{"compound": "ZnInGeAs3", "space_group": "I-42d", "method": "r2SCAN meta-GGA", "crystallographic density D_x [g/cm^3]": 5.41, "signed distance to the hull of all other phases (positive above) [meV per atom]": 27, "cohesive energy [eV/atom]": 2.97}
{"compound": "Li3NbS4 (lithium niobium sulfide)", "space_group": "P-43m", "method": "r2SCAN meta-GGA", "crystallographic density D_x [g/cm^3]": 1.79, "signed distance to the hull of all other phases (positive above) [meV per atom]": 53, "cohesive energy [eV/atom]": 4.16, "experiment": "Li3NbS4 (rock salt): density = 2.92 g/cm³ (powder, mechanochemically prepared, may contain amorphous phase, gas pycnometry)"}
{"compound": "TbCu3Te3", "space_group": "Pnnm", "method": "r2SCAN meta-GGA", "crystallographic density D_x [g/cm^3]": 7.20, "signed distance to the hull of all other phases (positive above) [meV per atom]": 11, "experiment": "TbCu3Te3 (trigonal, P-3): density = 7.083 g/cm³ (pycnometric)"}
{"compound": "Ho5Os2Te2 (holmium osmium telluride)", "space_group": "Cmce", "method": "r2SCAN meta-GGA", "crystallographic density D_x [g/cm^3]": 10.47, "signed distance to the hull of all other phases (positive above) [meV per atom]": 5, "DOS at the Fermi level [per eV per atom]": 0.38}
{"compound": "zirconium disilicide", "space_group": "P6422", "method": "r2SCAN meta-GGA", "crystallographic density D_x [g/cm^3]": 4.91, "signed distance to the hull of all other phases (positive above) [meV per atom]": 169, "cohesive energy [eV/atom]": 5.50, "DOS at the Fermi level [per eV per atom]": 0.39, "experiment": "ZrSi2 (orthorhombic, Cmcm): density = 4.87 g/cm³"}
{"compound": "Co2FeSe4 (cobalt iron selenide)", "space_group": "C2/m", "method": "r2SCAN+rVV10", "crystallographic density D_x [g/cm^3]": 6.85, "signed distance to the hull of all other phases (positive above) [meV per atom]": 42, "cohesive energy [eV/atom]": 3.99, "DOS at the Fermi level [per eV per atom]": 0.35}
{"compound": "Gd3AsS2", "space_group": "P-3m1", "method": "r2SCAN meta-GGA", "crystallographic density D_x [g/cm^3]": 7.33, "signed distance to the hull of all other phases (positive above) [meV per atom]": 6, "cohesive energy [eV/atom]": 5.58, "DOS at the Fermi level [per eV per atom]": 0.38}
{"compound": "ScVGe (scandium vanadium germanide)", "space_group": "I4/mmm", "system": "without spin polarization", "method": "r2SCAN meta-GGA", "crystallographic density D_x [g/cm^3]": 5.48, "cohesive energy [eV/atom]": 4.84, "DOS at the Fermi level [per eV per atom]": 1.051}
{"compound": "Pb3O4", "space_group": "P42/mbc", "method": "r2SCAN meta-GGA", "crystallographic density D_x [g/cm^3]": 8.64, "signed distance to the hull of all other phases (positive above) [meV per atom]": -25, "cohesive energy [eV/atom]": 3.97, "experiment": "density = 8.92 g/cm³ (minium), cohesive energy = 3.3927 eV per atom (tetragonal, 0 K)"}
{"compound": "La11Au12SiBi16", "space_group": "P1", "method": "HSEsol", "crystallographic density D_x [g/cm^3]": 11.25, "signed distance to the hull of all other phases (positive above) [meV per atom]": 58}
{"compound": "LaCu5In intermetallic", "space_group": "Pnnm", "method": "r2SCAN meta-GGA", "crystallographic density D_x [g/cm^3]": 8.41, "signed distance to the hull of all other phases (positive above) [meV per atom]": -16, "cohesive energy [eV/atom]": 3.92, "DOS at the Fermi level [per eV per atom]": 0.48}
{"compound": "wolframite-type ScNbO4", "space_group": "P2/c", "method": "r2SCAN+rVV10", "crystallographic density D_x [g/cm^3]": 4.84, "signed distance to the hull of all other phases (positive above) [meV per atom]": -54, "cohesive energy [eV/atom]": 7.14}